formula; symmetry; theory; result
Er₂V₁₇B₃; R3̄m; PBE; volume 14.5 Å³ per atom
Zr₂TiC; P6₃/mmc; PBEsol; "density 5.957 g/cm³; mean distance to the nearest neighbour 2.476 Å; lattice constant a 3.219 Å; lattice constant c 15.06 Å; mean distance from the Ti site to its 12 nearest neighbours 3.146 Å"